Calculated properties

Within r2SCAN, a (100)-oriented surface of MgCoGe (P4/nmm) (13.4 Å thick layer) is found to have an average distance from each atom to its closest neighbor of 2.444 angstrom, a film thickness t from the outermost nuclear positions of 11.94 angstrom and a shortest interatomic distance of 2.285 angstrom.

Within PBEsol, the (010) surface of Li5ReN4 (Pmmn) (6.7 Å film) is found to have an average distance from each atom to its closest neighbor of 1.897 angstrom, a film thickness t from the outermost nuclear positions of 6.181 angstrom and a shortest interatomic distance of 1.807 angstrom.

Within r2SCAN, a (110)-oriented surface of K2Pd2CoS4 (Fmmm) (7.9 Å thick layer) is found to have an average distance from each atom to its closest neighbor of 2.474 angstrom, a film thickness t from the outermost nuclear positions of 6.729 angstrom and a shortest interatomic distance of 2.187 angstrom.

A nanosheet of Pt2PdSe6 (P-31m) (layer count 1) was studied in r²SCAN+D3(BJ), where its average distance from each atom to its closest neighbor equals 2.506 angstrom, its thickness between the outermost atoms equals 2.659 angstrom and its cell length a equals 6.375 angstrom.

A (11-20)-oriented surface of TaW2MoN4 (P-6m2) (4.3 Å thick layer) was studied in r2SCAN, where its average distance from each atom to its closest neighbor equals 2.070 angstrom, its film thickness t from the outermost nuclear positions equals 2.828 angstrom and its shortest interatomic distance equals 2.032 angstrom.

A (11-20)-oriented surface of CrRu3 (P-6m2) (6.7 Å thick layer) was studied in r2SCAN, where its average distance from each atom to its closest neighbor equals 2.444 angstrom, its film thickness t from the outermost nuclear positions equals 5.243 angstrom and its shortest interatomic distance equals 2.346 angstrom.

A (100)-oriented surface of CsPb2F5 (I4/mmm) (9.4 Å thick layer) was studied in HSE06, where its average distance from each atom to its closest neighbor equals 2.365 angstrom, its film thickness t from the outermost nuclear positions equals 8.534 angstrom and its shortest interatomic distance equals 2.149 angstrom.

A (10-10)-cut slab of La3In2Ge (approximately 9 Å thick, indexed in the ordered unit cell, with Mg on the outermost In sites) was studied in PBEsol, where its average distance from each atom to its closest neighbor equals 3.130 angstrom, its thickness between the outermost atoms equals 8.004 angstrom and its nearest-neighbor distance between a substituted site and the rest of the film equals 3.250 angstrom.

Within r2SCAN, the (10-11) surface of HfNi6Ge6 (P6/mmm) (3.8 Å film) is found to have an average distance from each atom to its closest neighbor of 2.320 angstrom, a film thickness t from the outermost nuclear positions of 4.301 angstrom and a shortest interatomic distance of 2.249 angstrom.

A (110)-oriented surface of MnPd4Cu4 (I4/mmm) (11.1 Å thick layer) was studied in PBEsol, where its average distance from each atom to its closest neighbor equals 2.534 angstrom, its film thickness t from the outermost nuclear positions equals 9.126 angstrom and its shortest interatomic distance equals 2.514 angstrom.

A (110)-oriented surface of NbRuNiAl (F-43m) (8.6 Å thick layer) was studied in r2SCAN, where its average distance from each atom to its closest neighbor equals 2.539 angstrom, its film thickness t from the outermost nuclear positions equals 6.530 angstrom and its shortest interatomic distance equals 2.463 angstrom.

Within HSE06, the (010) surface of In2Ga2P3As (Cm) (10.1 Å film) is found to have an average distance from each atom to its closest neighbor of 2.406 angstrom, a film thickness t from the outermost nuclear positions of 8.640 angstrom and a shortest interatomic distance of 2.301 angstrom.

Within r2SCAN, a (001)-oriented surface of Mg4ScSe5 (I4/mmm) (13.7 Å thick layer) is found to have an average distance from each atom to its closest neighbor of 2.698 angstrom, a film thickness t from the outermost nuclear positions of 11.26 angstrom and a shortest interatomic distance of 2.647 angstrom.

Within r2SCAN, a (001)-oriented surface of Nb2VAu2 (I4/mmm) (15.2 Å thick layer) is found to have an average distance from each atom to its closest neighbor of 2.778 angstrom, a film thickness t from the outermost nuclear positions of 13.77 angstrom and a shortest interatomic distance of 2.740 angstrom.

Within PBEsol, a (100)-oriented surface of FeNi4 (C2/m) (10.7 Å thick layer) is found to have an average distance from each atom to its closest neighbor of 2.409 angstrom, a film thickness t from the outermost nuclear positions of 9.694 angstrom and a shortest interatomic distance of 2.375 angstrom.

Within HSE06, the (001) surface of ScSbO4 (P21/c) (10.5 Å film) is found to have an average distance from each atom to its closest neighbor of 1.951 angstrom, a film thickness t from the outermost nuclear positions of 9.455 angstrom and a shortest interatomic distance of 1.880 angstrom.

Within r2SCAN, a (010)-oriented surface of YRhGa (Pnma) (8.5 Å thick layer) is found to have an average distance from each atom to its closest neighbor of 2.621 angstrom, a film thickness t from the outermost nuclear positions of 6.522 angstrom and a shortest interatomic distance of 2.497 angstrom.

Within PBEsol, a (001)-oriented surface of Ni4Al (Imma) (11.9 Å thick layer) is found to have an average distance from each atom to its closest neighbor of 2.344 angstrom, a film thickness t from the outermost nuclear positions of 10.52 angstrom and a shortest interatomic distance of 2.279 angstrom.

A (11-20)-oriented surface of HgAsP (R3m) (10.2 Å thick layer) was studied in PBEsol, where its average distance from each atom to its closest neighbor equals 2.502 angstrom, its film thickness t from the outermost nuclear positions equals 8.733 angstrom and its shortest interatomic distance equals 2.242 angstrom.

Within PBEsol, a (101)-oriented surface of IrCo4 (I4/mmm) (7.6 Å thick layer) is found to have an average distance from each atom to its closest neighbor of 2.388 angstrom, a film thickness t from the outermost nuclear positions of 6.697 angstrom and a shortest interatomic distance of 2.342 angstrom.

Within PBEsol, a (001)-cut slab of AuIn (~13 Å thick, outermost In replaced by Sn) is found to have an average distance from each atom to its closest neighbor of 2.799 angstrom, a thickness between the outermost atoms of 10.75 angstrom and a nearest-neighbor distance between a substituted site and the rest of the film of 2.815 angstrom.

A (110)-oriented surface of InGaNAs (Pmc21) (6.6 Å thick layer) was studied in r2SCAN, where its average distance from each atom to its closest neighbor equals 2.078 angstrom, its film thickness t from the outermost nuclear positions equals 5.550 angstrom and its shortest interatomic distance equals 1.835 angstrom.

A (110)-oriented surface of TiIrCoSi (F-43m) (6.3 Å thick layer) was studied in r2SCAN (remark: not the ground state), where its average distance from each atom to its closest neighbor equals 2.486 angstrom, its film thickness t from the outermost nuclear positions equals 4.361 angstrom and its shortest interatomic distance equals 2.398 angstrom.

Within r2SCAN, the (100) surface of Sr2Ag2In (P4/mbm) (8.1 Å film) is found to have an average distance from each atom to its closest neighbor of 3.005 angstrom, a film thickness t from the outermost nuclear positions of 6.726 angstrom and a shortest interatomic distance of 2.815 angstrom.

A (110)-oriented surface of Au5Cu2 (C2/c) (8.9 Å thick layer) was studied in r2SCAN, where its average distance from each atom to its closest neighbor equals 2.647 angstrom, its film thickness t from the outermost nuclear positions equals 7.797 angstrom and its shortest interatomic distance equals 2.560 angstrom.

Within HSE06, a (001)-oriented surface of LaVO4 (I41/a) (5.9 Å thick layer) is found to have an average distance from each atom to its closest neighbor of 1.813 angstrom, a film thickness t from the outermost nuclear positions of 4.700 angstrom and a shortest interatomic distance of 1.664 angstrom.

Within r2SCAN, a (010)-oriented surface of TiW (Cmme) (9.1 Å thick layer) is found to have an average distance from each atom to its closest neighbor of 2.672 angstrom, a film thickness t from the outermost nuclear positions of 6.881 angstrom and a shortest interatomic distance of 2.629 angstrom.

A (100)-oriented surface of Sr2Cu2CoO2S2 (I4/mmm) (3.8 Å thick layer) was studied in PBEsol, where its average distance from each atom to its closest neighbor equals 2.166 angstrom, its film thickness t from the outermost nuclear positions equals 8.292 angstrom and its shortest interatomic distance equals 1.898 angstrom.

Within HSE06, a (11-20)-oriented surface of MgCd2HgTe4 (R3m) (6.9 Å thick layer) is found to have an average distance from each atom to its closest neighbor of 2.774 angstrom, a film thickness t from the outermost nuclear positions of 5.032 angstrom and a shortest interatomic distance of 2.732 angstrom.

A (110)-oriented surface of Ga2GeTe (I-42d) (12.6 Å thick layer) was studied in HSE06, where its average distance from each atom to its closest neighbor equals 2.515 angstrom, its film thickness t from the outermost nuclear positions equals 11.51 angstrom and its shortest interatomic distance equals 2.438 angstrom.

The (10-10) surface of Au3Bi5Sb (P31m) (5.9 Å film) was studied in PBEsol, where its average distance from each atom to its closest neighbor equals 2.844 angstrom, its film thickness t from the outermost nuclear positions equals 4.249 angstrom and its shortest interatomic distance equals 2.802 angstrom.

A (110)-oriented surface of Ta2Ru (P4/mmm) (9.0 Å thick layer) was studied in r2SCAN, where its average distance from each atom to its closest neighbor equals 2.678 angstrom, its film thickness t from the outermost nuclear positions equals 6.904 angstrom and its shortest interatomic distance equals 2.552 angstrom.